First-principles data

crystal & symmetry & system & functional & remark & result \\
\hline
Al2GaP2As & I4mm & - & LDA (VWN) & - & calculated band gap E$_g$ 0.00 eV \\
Na$_5$InF$_8$ & I$\bar{4}$, tetragonal & - & sX-LDA & - & calculated direct gap E$_g$,dir 6.928 eV \\
Ni$_2$Co$_3$RuSi$_4$ & Fmm2, orthorhombic & - & OFR2 & doubtful: it includes the strain energy of another functional's geometry & total energy with respect to the P2/m-ordered phase 3.581 meV per atom \\
CdHg$_3$Zn$_3$Te$_7$ & R3m, rhombohedral & - & Stillinger-Weber (force field) & - & atomic volume 31.3 Å^3/atom \\
MnNi$_2$Al$_3$ & P4/mmm, tetragonal & - & SevenNet-l3i5 (machine-learned potential) & not the ground state & lowest ω$_{opt}$(Γ) (< 0 if imaginary) 119.6 cm^-1 \\
Ca$_2$TiBiO$_6$ & R3, rhombohedral & lattice parameters set to Ca$_2$SnBiO$_6$ values & DFT-PBEsol & - & reflectance at 589 nm 11.80 %; refractive index at 589 nm 1.864; extinction coefficient at 589 nm 0.501; refractive index at 193 nm 1.765; extinction coefficient at 193 nm 1.289 \\
Fe$_7$Cr$_6$ & R$\bar{3}$m, rhombohedral & under biaxial strain of +1% in the (0001) plane & DFT-PBEsol & doubtful & atomic volume 10.9 Å^3/atom \\
Sc3Ga2Al2N7 & R3m & - & hybrid DFT (HSE06) & - & atomic volume 9.9 Å^3/atom \\
CuAl$_3$As$_2$S$_2$ & P$\bar{4}$m2, tetragonal & - & DFT (LDA) & - & average electron effective mass 0.21 m_e \\
Tl2SnF2Cl4 & C2/m & +2% biaxial strain in the (001) plane, other dimensions held & hybrid DFT (HSE06) & - & calculated band gap E$_g$ 4.15 eV \\
Pt$_4$PdNi$_5$ & P4/mmm, tetragonal & - & OFR2 & doubtful: it includes the strain energy of another functional's geometry & formation energy from the elements -0.07 eV atom⁻¹ \\
K$_2$CdH$_4$ & I4/mmm, tetragonal & - & HSE06@PBE & - & calculated band gap E$_g$ 2.01 eV \\
Tl$_2$AgRhCl$_6$ & Fm$\bar{3}$m, cubic & - & ωB97X & - & calculated direct gap E$_g$,dir 7.299 eV \\
Cu$_2$SiS$_3$ & Imm2, orthorhombic & - & hybrid DFT (HSE06) & doubtful: it includes the strain energy of another functional's geometry & total energy with respect to the Cc-ordered phase 15.78 meV per atom \\
ScRhCoSi$_2$ & C2, monoclinic & - & BEEF-vdW & doubtful: it includes the strain energy of another functional's geometry & total energy with respect to the I$\bar{4}$m2-ordered phase -7.515 meV per atom \\
Y$_2$NiGe$_3$ & P6/mmm, hexagonal & - & PET-OMat-S (machine-learned potential) & - & bulk modulus B$_0$ 90 GPa \\